Simulation summary

Crystal, System, Functional, Remark, Shortest bond length between an O atom of the adsorbate and an Ti atom of the surface [Å]
"MeCHO adsorbed on TiN(111), with a full layer of O in the places of the next N", "molecular adsorption, coverage 1.08 nm⁻²", rev-vdW-DF2, an idealized termination; a bond of the surface opens, 1.96